Calculated properties

Q: What does harmonic transition-state theory on r2SCAN+rVV10//rev-vdW-DF2 give for cleavage of hydrogen from surface-bound Si2H6, with SiH3SiH2 and H both staying adsorbed, on NiSi2(111) terminated by silicon (remark: the same calculation in rev-vdW-DF2 missed its lab check on barriers)?
A: The log10 of the forward rate constant in s⁻¹ (200 °C) is 6.8, the log10 of the forward rate constant in s⁻¹ (300 °C) is 7.7, the log10 of the forward rate constant in s⁻¹ (400 °C) is 8.4, the log10 of the backward rate constant in s⁻¹ (300 °C, per site at unit coverages) is -0.3 and the log10 of the reaction probability per collision from the gas (300 °C) is -4.7.

Task: estimate the harmonic transition-state theory on optB88-vdW//rev-vdW-DF2 result for the reaction Mo(NH2)F2* → Mo(NH2)F* + F* on Mo/N-terminated β-Mo2N(001) (remark: the same calculation in rev-vdW-DF2 missed its lab check on barriers).
Answer: log10 of the forward rate constant in s⁻¹ (200 °C) 8.6, log10 of the forward rate constant in s⁻¹ (300 °C) 9.3, log10 of the forward rate constant in s⁻¹ (400 °C) 9.8 and log10 of the backward rate constant in s⁻¹ (300 °C, per site at unit coverages) 8.7

Q: What does harmonic transition-state theory on rev-vdW-DF2 give for the reaction Ru(PhEt)(chd)* + O* → Ru(cyclo[CH2CHCHCHCHCH])(PhEt)* + OH* on Ru(0001) (PhEt: ethylbenzene, chd: 1,3-cyclohexadiene) (remark: this method missed its lab check on barriers)?
A: The log10 of the forward rate constant in s⁻¹ (200 °C, per site at unit coverages) is -7.0, the log10 of the forward rate constant in s⁻¹ (300 °C, per site at unit coverages) is -3.4, the log10 of the forward rate constant in s⁻¹ (400 °C, per site at unit coverages) is -1.0 and the log10 of the backward rate constant in s⁻¹ (300 °C, per site at unit coverages) is -17.4.

Task: estimate the harmonic transition-state theory on rev-vdW-DF2 result for SiBr3* → SiBr2* + Br* on the Si-terminated C54-TiSi2(111) surface (remark: this method missed its lab check on barriers).
Answer: log10 of the forward rate constant in s⁻¹ (200 °C) 11.2, log10 of the forward rate constant in s⁻¹ (300 °C) 11.4, log10 of the forward rate constant in s⁻¹ (400 °C) 11.6 and log10 of the backward rate constant in s⁻¹ (300 °C, per site at unit coverages) 10.6

Task: estimate the harmonic transition-state theory on r2SCAN+rVV10//rev-vdW-DF2 result for the bond scission of adsorbed MoHBr3 that gives MoBr3* and H* on molybdenum (110) (remark: the same calculation in rev-vdW-DF2 missed its lab check on barriers; the path may rise further; only an estimate, as no saddle converged; a reactant or product has no intact minimum; further bonds break past the saddle).
Answer: log10 of the forward rate constant in s⁻¹ (200 °C) 9.4, log10 of the forward rate constant in s⁻¹ (300 °C) 9.9 and log10 of the forward rate constant in s⁻¹ (400 °C) 10.2

Task: estimate the harmonic transition-state theory on RPBE//rev-vdW-DF2 result for the elementary step Ti(C6H6)(NH3)* → Ti(NH3)* + C6H6* on TiN(100) with mixed N/Ti termination.
Answer: log10 of the forward rate constant in s⁻¹ (200 °C) -0.7, log10 of the forward rate constant in s⁻¹ (300 °C) 2.0, log10 of the forward rate constant in s⁻¹ (400 °C) 3.9 and log10 of the backward rate constant in s⁻¹ (300 °C, per site at unit coverages) 11.8

Q: What does harmonic transition-state theory on rev-vdW-DF2 give for *CH2NC(CH3)NC + *O → *CHNC(CH3)NC + *OH on Co(0001) (remark: this method missed its lab check on barriers)?
A: The log10 of the forward rate constant in s⁻¹ (200 °C, per site at unit coverages) is 3.3, the log10 of the forward rate constant in s⁻¹ (300 °C, per site at unit coverages) is 5.1, the log10 of the forward rate constant in s⁻¹ (400 °C, per site at unit coverages) is 6.3 and the log10 of the backward rate constant in s⁻¹ (300 °C, per site at unit coverages) is 5.3.

Q: What does harmonic transition-state theory on r2SCAN+rVV10//rev-vdW-DF2 give for the reaction CH2N(a) → HCN(a) + H(a) on RhSi(011) in the MnP structure with Si termination (axes b < a < c) (remark: the same calculation in rev-vdW-DF2 missed its lab check on barriers)?
A: The log10 of the forward rate constant in s⁻¹ (200 °C) is 3.7, the log10 of the forward rate constant in s⁻¹ (300 °C) is 5.1, the log10 of the forward rate constant in s⁻¹ (400 °C) is 6.1 and the log10 of the backward rate constant in s⁻¹ (300 °C, per site at unit coverages) is 7.8.

Q: What does harmonic transition-state theory on rev-vdW-DF2 give for the surface reaction H2O* → OH* + H* on the Ni-terminated δ-Ni2Si(100) surface (axes b < a < c) (remark: this method missed its lab check on barriers)?
A: The log10 of the forward rate constant in s⁻¹ (200 °C) is 3.1, the log10 of the forward rate constant in s⁻¹ (300 °C) is 4.7, the log10 of the forward rate constant in s⁻¹ (400 °C) is 5.8, the log10 of the backward rate constant in s⁻¹ (300 °C, per site at unit coverages) is 2.6 and the log10 of the reaction probability per collision from the gas (300 °C) is -4.9.

Q: What does harmonic transition-state theory on rev-vdW-DF2 give for the reaction MoO2Cl2* + SiCl3* → MoO2Cl* + SiCl4* on Si-terminated hexagonal MoSi2(10-11) (remark: this method missed its lab check on barriers; the surface itself rearranges; close to its periodic image, so may depend on the cell's size; only an estimate, as no saddle converged; further bonds break past the saddle)?
A: The log10 of the forward rate constant in s⁻¹ (200 °C, per site at unit coverages) is 3.9, the log10 of the forward rate constant in s⁻¹ (300 °C, per site at unit coverages) is 5.5, the log10 of the forward rate constant in s⁻¹ (400 °C, per site at unit coverages) is 6.5 and the log10 of the backward rate constant in s⁻¹ (300 °C, per site at unit coverages) is 7.7.

Task: estimate the harmonic transition-state theory on RPBE//rev-vdW-DF2 result for cleavage of iodine from surface-bound MoI3, with MoI2 and I both staying adsorbed, on Mo3Si(110) terminated by silicon.
Answer: log10 of the forward rate constant in s⁻¹ (200 °C) 10.1, log10 of the forward rate constant in s⁻¹ (300 °C) 10.4, log10 of the forward rate constant in s⁻¹ (400 °C) 10.7 and log10 of the backward rate constant in s⁻¹ (300 °C, per site at unit coverages) 10.3

Task: estimate the harmonic transition-state theory on rev-vdW-DF2 result for TaF_ads + H_ads -> Ta_ads + HF_ads on Al3Ta(110) (Al-terminated) (remark: this method missed its lab check on barriers; the saddle is only one stage's, and another may be higher; DFT didn't follow the whole path).
Answer: log10 of the forward rate constant in s⁻¹ (200 °C, per site at unit coverages) -8.7, log10 of the forward rate constant in s⁻¹ (300 °C, per site at unit coverages) -4.7, log10 of the forward rate constant in s⁻¹ (400 °C, per site at unit coverages) -1.9 and log10 of the backward rate constant in s⁻¹ (300 °C, per site at unit coverages) 11.9

Task: estimate the harmonic transition-state theory on RPBE//rev-vdW-DF2 result for COOH(a) → CO(a) + OH(a) at the Si-terminated WSi2(112) surface, tetragonal polymorph.
Answer: log10 of the forward rate constant in s⁻¹ (200 °C) 7.7, log10 of the forward rate constant in s⁻¹ (300 °C) 8.9, log10 of the forward rate constant in s⁻¹ (400 °C) 9.7 and log10 of the backward rate constant in s⁻¹ (300 °C, per site at unit coverages) -0.8

Task: estimate the harmonic transition-state theory on rev-vdW-DF2 result for the bond scission of adsorbed CH2CHCHO that gives CH2CHCO* and H* on rhodium (111) (remark: this method missed its lab check on barriers).
Answer: log10 of the forward rate constant in s⁻¹ (200 °C) 11.3, log10 of the forward rate constant in s⁻¹ (300 °C) 11.7, log10 of the forward rate constant in s⁻¹ (400 °C) 11.9, log10 of the backward rate constant in s⁻¹ (300 °C, per site at unit coverages) 8.1 and log10 of the reaction probability per collision from the gas (300 °C) 0.0

Q: What does harmonic transition-state theory on r2SCAN+rVV10//rev-vdW-DF2 give for SiCl2N(C(CH3)(NCH3))(CH3)* → Me-amd* + SiCl2* on the Ni/Si-terminated NiSi(111) surface (Me-amd: N,N'-dimethylacetamidinate) (remark: the same calculation in rev-vdW-DF2 missed its lab check on barriers)?
A: The log10 of the forward rate constant in s⁻¹ (200 °C) is 6.7, the log10 of the forward rate constant in s⁻¹ (300 °C) is 7.9, the log10 of the forward rate constant in s⁻¹ (400 °C) is 8.8 and the log10 of the backward rate constant in s⁻¹ (300 °C, per site at unit coverages) is 4.6.

Q: What does harmonic transition-state theory on rev-vdW-DF2 give for the reaction Ir(acac)(CO)* → Ir(acac)* + CO* on Ir(211) (acac: acetylacetonate) (remark: this method missed its lab check on barriers)?
A: The log10 of the forward rate constant in s⁻¹ (200 °C) is 11.4, the log10 of the forward rate constant in s⁻¹ (300 °C) is 11.7, the log10 of the forward rate constant in s⁻¹ (400 °C) is 11.8 and the log10 of the backward rate constant in s⁻¹ (300 °C, per site at unit coverages) is 8.5.

Q: What does harmonic transition-state theory on r2SCAN+rVV10//rev-vdW-DF2 give for the reaction Al(acac)* → Al* + acac* on Al/Co-terminated CoAl(110) (acac: acetylacetonate) (remark: the same calculation in rev-vdW-DF2 missed its lab check on barriers; the slab's lower magnetic state isn't used)?
A: The log10 of the forward rate constant in s⁻¹ (200 °C) is -7.5, the log10 of the forward rate constant in s⁻¹ (300 °C) is -4.0, the log10 of the forward rate constant in s⁻¹ (400 °C) is -1.6 and the log10 of the backward rate constant in s⁻¹ (300 °C, per site at unit coverages) is 4.5.

Task: estimate the harmonic transition-state theory on rev-vdW-DF2 result for the surface reaction CCCCC(a) → CCCC(a) + C(a) over Al-terminated CuAl2(001) (θ phase) (remark: this method missed its lab check on barriers; the surface itself rearranges).
Answer: log10 of the forward rate constant in s⁻¹ (200 °C) -6.6, log10 of the forward rate constant in s⁻¹ (300 °C) -3.3, log10 of the forward rate constant in s⁻¹ (400 °C) -0.9 and log10 of the backward rate constant in s⁻¹ (300 °C, per site at unit coverages) 1.5

Q: What does harmonic transition-state theory on rev-vdW-DF2 give for the reaction CH2C* → CHC* + H* on Co/Si-terminated CoSi2(110) (remark: this method missed its lab check on barriers)?
A: The log10 of the forward rate constant in s⁻¹ (200 °C) is 2.1, the log10 of the forward rate constant in s⁻¹ (300 °C) is 4.0, the log10 of the forward rate constant in s⁻¹ (400 °C) is 5.4 and the log10 of the backward rate constant in s⁻¹ (300 °C, per site at unit coverages) is 6.4.

Q: What does harmonic transition-state theory on r2SCAN+rVV10//rev-vdW-DF2 give for SiIOC(CH3)(CHC(CH3)(O))* → SiOC(CH3)(CHC(CH3)(O))* + I* on the Ru/Si-terminated (110) surface of CsCl-type RuSi (remark: the same calculation in rev-vdW-DF2 missed its lab check on barriers)?
A: The log10 of the forward rate constant in s⁻¹ (200 °C) is 5.8, the log10 of the forward rate constant in s⁻¹ (300 °C) is 6.8, the log10 of the forward rate constant in s⁻¹ (400 °C) is 7.5 and the log10 of the backward rate constant in s⁻¹ (300 °C, per site at unit coverages) is 6.0.

Task: estimate the harmonic transition-state theory on optB88-vdW//rev-vdW-DF2 result for *WOCl4 + *Al → *WOCl3 + *AlCl on W(110) (remark: the same calculation in rev-vdW-DF2 missed its lab check on barriers; the barrier may be too low, as DFT didn't follow the whole path).
Answer: log10 of the forward rate constant in s⁻¹ (200 °C, per site at unit coverages) 12.1, log10 of the forward rate constant in s⁻¹ (300 °C, per site at unit coverages) 12.3, log10 of the forward rate constant in s⁻¹ (400 °C, per site at unit coverages) 12.4 and log10 of the backward rate constant in s⁻¹ (300 °C, per site at unit coverages) 1.5

Task: estimate the harmonic transition-state theory on optB88-vdW//rev-vdW-DF2 result for the reaction Rh(acac)2* → Rh(acac)* + acac* on Al/Rh-terminated RhAl(110) (acac: acetylacetonate) (remark: the same calculation in rev-vdW-DF2 missed its lab check on barriers; the barrier may be far too high, as the path may not begin at the reactant's lowest pose).
Answer: log10 of the forward rate constant in s⁻¹ (200 °C) 6.4, log10 of the forward rate constant in s⁻¹ (300 °C) 7.9, log10 of the forward rate constant in s⁻¹ (400 °C) 9.0 and log10 of the backward rate constant in s⁻¹ (300 °C, per site at unit coverages) 2.2

Task: estimate the harmonic transition-state theory on RPBE//rev-vdW-DF2 result for the dissociation of adsorbed CH2NH2 into adsorbed CHNH2 and H on the Al/Sc-terminated Al3Sc(111) surface.
Answer: log10 of the forward rate constant in s⁻¹ (200 °C) 1.2, log10 of the forward rate constant in s⁻¹ (300 °C) 3.2, log10 of the forward rate constant in s⁻¹ (400 °C) 4.6 and log10 of the backward rate constant in s⁻¹ (300 °C, per site at unit coverages) 1.9

Task: estimate the harmonic transition-state theory on optB88-vdW//rev-vdW-DF2 result for the reaction Cu(dmap)2* → Cu(CH3N(CH3)CH2C(CH3)O)(dmap)* + H* on Cu(111) (dmap: 1-dimethylamino-2-propoxide) (remark: the same calculation in rev-vdW-DF2 missed its lab check on barriers).
Answer: log10 of the forward rate constant in s⁻¹ (200 °C) 5.8, log10 of the forward rate constant in s⁻¹ (300 °C) 7.1, log10 of the forward rate constant in s⁻¹ (400 °C) 8.1, log10 of the backward rate constant in s⁻¹ (300 °C, per site at unit coverages) 6.6 and log10 of the reaction probability per collision from the gas (300 °C) 0.0